Computed values

At the r2SCAN+rVV10 level, Ba<sub>2</sub>BrCuO<sub>2</sub> in R-3m shows an energy separation between the two highest valence bands of 0.01 eV. At the r2SCAN shifted to the HSE06 gap level, Ba4AgTa3O12 in Im-3m shows a refractive index in the long-wavelength limit of 2.11, an electronic contribution to the dielectric constant of 4.44, a refractive index at 589 nm of 2.17, a direct absorption edge (α = 1 μm⁻¹) of 2.77 eV, a calculated onset energy in excess of the band gap E<sub>g</sub> of 0.45 eV and a direct absorption edge (α = 10 μm⁻¹) of 4.56 eV. At the DFT (r2SCAN) level, the Ca-Ag-Al compound CaAg<sub>4</sub>Al<sub>8</sub> in I4/mmm shows an average Bader volume of Ca of 14.3 Å3, an average Bader volume of Ag of 23.3 Å3 and an average Bader volume of Al of 15.1 Å3. At the DFT (r2SCAN) level, Eu<sub>2</sub>GeMoO<sub>8</sub> in I-4 shows a distance to the convex hull of 0.0 meV/atom, a cohesion energy of 5.65 eV/atom and a density of 6.66 g cm⁻³. At the r2SCAN+rVV10 level, C<sub>20</sub>H<sub>10</sub>N<sub>4</sub>O<sub>4</sub> in Cmce shows an average QTAIM charge of C of 0.44 e, an average QTAIM charge of H of 0.10 e, an average QTAIM charge of O of -1.19 e and an average QTAIM charge of N of -1.28 e. At the DFT (r2SCAN) level, the Ac-Pd-Ga compound AcPdGa in P-6m2 shows an ε<sub>2</sub> at 3 eV excluding the intraband (Drude) term of 6.3 and an ε<sub>2</sub> at 5 eV excluding the intraband (Drude) term of 5.0. At the DFT (r2SCAN) level, PtCuSb in Cmce shows a (ρλ)_max (worst transport axis) of 30.0 ×10⁻¹⁶ Ω m². At the DFT (r2SCAN) level, rhodium orthovanadate (RhVO<sub>4</sub>) in I4<sub>1</sub>md shows a m*<sub>DOS</sub> (electrons) of 2.6 m0, an effective density of states in the conduction band at room temperature of 1.1e+20 per cm³, a spacing of the two lowest CBs of 0.10 eV, a hole effective mass m<sub>h</sub>* of 1.2 m0, a density of states effective mass of holes of 1.9 m0 and a valence band effective density of states N<sub>v</sub> at room temperature of 6.5e+19 per cm³.